Simulation summary

Sr2AlAsO6 (Fm-3m) was studied in DFT (PBEsol), where its lowest Γ-point phonon frequency excluding acoustic modes (imaginary reported as negative) equals 91.86 cm⁻¹, its mean electronic dielectric constant ε∞ equals 4.175, its isotropically averaged refractive index n(λ → ∞) equals 2.043 and its ne − no equals 0.000.
Within r2SCAN+SOC, barium lanthanum rhodium germanide (BaLaRh2Ge2) (P4mm, tetragonal) is found to have a ΔHf of -0.80 eV atom⁻¹.
In3GaP3As (Pm, monoclinic) (P = 4 GPa) was studied in r2SCAN meta-GGA, where its lowest Γ-point phonon frequency excluding acoustic modes (imaginary reported as negative) equals 52.99 cm⁻¹.
Within DFT (PBEsol), BeCd4S2Se3 (R3m, rhombohedral) is found to have a ΔHf of -0.55 eV atom⁻¹.